Calculated properties

| Compound | System | Functional | Remark | Stable charge across the gap of Si [e] |
|---|---|---|---|---|
| regular Si atom (as a self-trapping site) near the interface of nitrided SiO2 on Si(001) | 1.3 Å into the amorphous SiO2 from interface 1, at a site bonded to 2 N + 2 O | HSE | one site in one model; shallow levels aren't counted | 0.00 |